Crystal; Symmetry; Method; Result; measured
Nd₄Ni₄O₁₁; P1̄; r2SCAN+U; "mass density 7.39 g/cc; energy relative to competing phases 47 meV/atom; density of states at the Fermi level 0.01 per eV per atom"; -
trilayer Ruddlesden–Popper Pr₄Ni₃O₁₀; I4/mmm; r2SCAN+U; "mass density 7.38 g/cc; energy relative to competing phases 17 meV/atom; density of states at the Fermi level 0.09 per eV per atom"; -
ZnMn2O4; Fddd; r²SCAN; "mass density 5.28 g/cc; energy relative to competing phases -29 meV/atom; cohesive energy 4.75 eV atom⁻¹"; ZnMn2O4 (hetaerolite, I41/amd): density 5.18 g/cm³
Tl₂MoF₆; I4/mmm; r2SCAN+U; mass density 6.35 g/cc; -
Mn₂Pt₅Zn; P4mm; r²SCAN; "mass density 16.26 g/cc; cohesive energy 5.09 eV atom⁻¹; density of states at the Fermi level 0.316 per eV per atom"; -
CeNi₃Cd₂; R3m; r²SCAN; "mass density 9.14 g/cc; cohesive energy 3.51 eV atom⁻¹; density of states at the Fermi level 0.759 per eV per atom"; -
Pt₃Au; R3̄m; r2SCAN+rVV10; "mass density 20.83 g/cc; energy relative to competing phases 30 meV/atom; cohesive energy 5.52 eV atom⁻¹; density of states at the Fermi level 1.24 per eV per atom"; -
NiMn₂Cl₆; C2/m; GGA-PBE; "mass density 3.22 g/cc; energy relative to competing phases 28 meV/atom; cohesive energy 3.29 eV atom⁻¹"; -
NaAg2F6; P1; r²SCAN; "mass density 4.23 g/cc; energy relative to competing phases 77 meV/atom; cohesive energy 2.97 eV atom⁻¹; density of states at the Fermi level 0.21 per eV per atom"; -
Hf2I3Br; P21/m; r2SCAN+rVV10; "mass density 7.57 g/cc; energy relative to competing phases 92 meV/atom; cohesive energy 4.15 eV atom⁻¹"; -
NiV₂Se₄; C2/m; r²SCAN; "mass density 6.01 g/cc; energy relative to competing phases 18 meV/atom"; -
vanadium(III) oxybromide (VOBr); R3̄m; r2SCAN+U; "mass density 4.87 g/cc; energy relative to competing phases 55 meV/atom"; VOBr (Pmmn): density 4.53 g/cm³ (X-ray density)
Ni4TeSe3S4; R3; r²SCAN; "mass density 5.76 g/cc; energy relative to competing phases 52 meV/atom; cohesive energy 3.68 eV atom⁻¹"; -
Mn₂Fe₃F₁₅; C2; r2SCAN+U; "mass density 3.69 g/cc; energy relative to competing phases 8 meV/atom"; -
Cr₃GeC; Cmcm; GGA-PBE; "mass density 7.00 g/cc; energy relative to competing phases 25 meV/atom; cohesive energy 4.87 eV atom⁻¹; density of states at the Fermi level 0.75 per eV per atom"; -
Ra₂CuWO₆; I4/mmm; r²SCAN; "mass density 9.29 g/cc; energy relative to competing phases 26 meV/atom; cohesive energy 5.60 eV atom⁻¹"; -
Na₃V₅O₁₂; C2/c; r²SCAN; "mass density 3.21 g/cc; energy relative to competing phases 34 meV/atom; cohesive energy 5.57 eV atom⁻¹"; -
Nb₄N₅; I4/m; r²SCAN; "mass density 7.24 g/cc; energy relative to competing phases 26 meV/atom; cohesive energy 6.75 eV atom⁻¹; density of states at the Fermi level 0.20 per eV per atom"; -
Rb₂Au₃Tl; Pmma; GGA-PBE; "mass density 8.57 g/cc; cohesive energy 2.40 eV atom⁻¹; density of states at the Fermi level 0.11 per eV per atom"; -
RaLaCoTiO₆; R3̄; r2SCAN+U; "mass density 7.48 g/cc; energy relative to competing phases 48 meV/atom"; -
KTlO₂; R3̄m; r2SCAN+rVV10; "mass density 7.39 g/cc; cohesive energy 3.49 eV atom⁻¹"; -
KClF₂; P4/mmm; r2SCAN+rVV10; "mass density 2.45 g/cc; energy relative to competing phases 25 meV/atom; cohesive energy 2.83 eV atom⁻¹"; -
AgCuI₂; I4̄2d; r2SCAN+rVV10; "mass density 5.81 g/cc; energy relative to competing phases 20 meV/atom; cohesive energy 2.76 eV atom⁻¹"; -
TaTeCl; P31m; r2SCAN+rVV10; "mass density 7.48 g/cc; energy relative to competing phases 204 meV/atom; cohesive energy 4.81 eV atom⁻¹"; -